At the rVV10 level, a neutral Sn antisite on the Ge site (next to 6 Se) in Sn2Ge2S3Se5 (space group #156) (36-atom simulation cell, with respect to the elemental phases) shows a formation energy of -0.6 eV.
At the DFT (r2SCAN) level, a neutral Sn-on-Ni antisite in Ni3InSnSe2 (space group R-3m) (28-atom cell, from the pure elements) shows a formation energy of 2.5 eV.